[rSCAN] Bi, (0001) film, about 8 Å thick, with Sb for the outermost Bi (remark: doubtful): workfunction = 4.90 eV
[PBEsol] diamond-cubic Ge [Fd-3m], C substituting for Ge, 1 in 32 (remark: doubtful: it includes the strain energy of another functional's geometry): substitutional energy = 2.15 eV
[rev-vdW-DF2] Se5S [P1]: lattice parameter b = 6.477 Å, c = 6.536 Å
[optB88-vdW] ordered PtGe0.5Si0.5(100) slab [Pmn21], 3.7 Å film (remark: doubtful: it includes the strain energy of another functional's geometry): E_surf = 0.97 J/m^2
[PBEsol] ordered Al0.25Ga0.75H3 [R-3m]: crystal density = 2.143 g/cm3, average distance from each atom to its closest neighbor = 1.735 Å, lattice parameter a = 6.481 Å, c = 15.87 Å, Al–neighbour distance averaged over the 6 closest atoms = 1.740 Å, Ga–neighbour distance averaged over the 6 closest atoms = 1.734 Å
[PBE] VNiSi [F-43m], (110) surface, 5.8 Å film: workfunction = 4.60 eV
[PET-OMAD-S+D3(BJ) (machine-learned potential)] ordered GaP0.25As0.75(010) slab [Cm], 6.0 Å film: E_surf = 1.00 J/m^2
[rev-vdW-DF2] TaNb2MoAl12 [Pmmm], neutral Mo-on-Nb antisite, 32-atom cell: electronic density of states near the Fermi level (within about 0.4 eV) = 0.340 states/eV per atom
[PBE] FeB-type TiSi [Pnma], (001) surface, 9.9 Å film (remark: doubtful: it includes the strain energy of another functional's geometry): E_surf = 2.39 J/m^2
[PBE] Mo6InAs [Pm-3], Hg-for-In substitution, 1 in 4: electronic density of states near the Fermi level (within about 0.4 eV) = 0.524 states/eV per atom
[r2SCAN] MoTe4Br [P-1], freestanding sheet, 2 layers (remark: doubtful): harmonic mean of the directional hole effective masses = 0.921 m₀
[B3LYP] wurtzite CdS [P63mc]: computed widest band gap in the vicinity of the Fermi level = 2.663 eV, computed E_LUMO − E_HOMO = 2.663 eV [experiment: band gap = 2.42 eV (bulk)]
[PW91] ordered KI0.25Cl0.75 [Pm-3m], neutral K vacancy (next to 6 Cl), 32-atom cell (remark: doubtful): net spin magnetic moment per cell = 0.253 μB, maximum local spin moment = 0.034 μB
[r2SCAN+D3(BJ)] ordered Zr0.5Ti0.5S1.5Se0.5 [P3m1], Bi-for-Se substitution, 1 in 4: substitutional energy = 2.41 eV
[HSE06@PBE] Zn6S4SeTe [P3m1], neutral S vacancy (site 1 of 4), 36-atom cell: computed widest band gap in the vicinity of the Fermi level = 1.052 eV, computed E_LUMO − E_HOMO = 1.052 eV
[vdW-DF2] ordered Zn2Ge0.5Si0.5O4 [I-4], neutral native Si interstitial, 28-atom cell, from the pure elements (remark: doubtful: it includes the strain energy of another functional's geometry): defect formation enthalpy ΔHf = 2.57 eV
[MACE-MPA-0 (machine-learned potential)] AgBiPI [R3m] (remark: without LO-TO splitting): top zone-centre optical mode = 213 cm-1
[PBE] ZrSnTe [P4/nmm], Pb-for-Zr substitution, 1 in 8: substitutional energy = 2.21 eV
[PBEsol] Mn3Sn(0001) slab [P63/mmc], 4.2 Å film: workfunction = 4.52 eV
[PET-OMat-S (machine-learned potential)] Sr2ZrSnO6(100) slab [P4/mbm], 5.8 Å film: E_surf = 0.86 J/m^2
[PBE] stishovite (SiO2), (001) slab, 8.1 Å film: average distance from each atom to its closest neighbor = 1.705 Å, film thickness t from the outermost nuclear positions = 7.019 Å, closest atom–atom distance = 1.669 Å
[PBE] Ba3Al2Si2 [Immm], neutral Al-on-Si antisite, 35-atom cell: electronic density of states near the Fermi level (within about 0.4 eV) = 0.560 states/eV per atom
[PBE+D3(BJ)] Pt3Se4Te2 [P3m1], I-for-Se substitution (site 1 of 4), 1 in 16: electronic density of states near the Fermi level (within about 0.4 eV) = 0.341 states/eV per atom
[PBEsol] ordered ZnTe0.5S0.25Se0.25 [Amm2]: Te–neighbour distance averaged over the 4 closest atoms = 2.592 Å
[r2SCAN] Sc3CoC4 [Immm], (100) surface, 5.1 Å film: average distance from each atom to its closest neighbor = 1.823 Å, film thickness t from the outermost nuclear positions = 3.349 Å, closest atom–atom distance = 1.342 Å
[PW91] ScInAlN3(11-20) slab [P3m1], 6.3 Å film (remark: doubtful: it includes the strain energy of another functional's geometry): E_surf = 1.95 J/m^2
[PET-OMat-S (machine-learned potential)] Co3Fe [Pm-3m], (111) surface, 6.0 Å film: E_surf = 2.17 J/m^2
[PET-OMat-S (machine-learned potential)] Ba3Hf2SnO9 [P-3m1], neutral Hf-on-Ba antisite (site 1 of 2), 30-atom cell, from the pure elements: defect formation enthalpy ΔHf = 1.47 eV
[PBE] CsCaCl3 [Cmmm], Y-for-Ca substitution, under -1.5% of biaxial strain in the (110) plane (on the ordered crystal's own axes), 25% Y: lattice parameter a = 7.613 Å, lattice parameter b = 7.833 Å, c = 5.383 Å, mean distance between the dopant and its 6 nearest neighbours = 2.708 Å, change in average atomic volume = 0.183 %
[PBE] InGaZnO4 [R3m], Cd-for-Ga substitution, 1 in 4: net spin magnetic moment per cell = 0.987 μB, maximum local spin moment = 0.204 μB
[PBEsol] Sc2AlN3(001) slab [Immm], 18.3 Å film: computed bandgap = 0.60 eV
[PET-OMat-S (machine-learned potential)] GaAlN2 [P3m1], neutral Ga-on-Al antisite, under -2% of biaxial strain in the (0001) plane, 36-atom cell, from the pure elements: defect formation enthalpy ΔHf = 1.97 eV